Ir(111), with a quarter layer of O in fcc hollows (2×2), surface Ir atom (bonded to 9 Ir, and to S of the adsorbate; 1.1 Å below the adsorbate-free surface's top heavy atom) beside intact adsorbed BuSH, coverage 0.98 per nm²; r²SCAN on r²SCAN+rVV10 geometries; Bader charge of Ir (ground state): 0.00 e; Bader charge of Ir (with the core hole, counting its charge): -0.15 e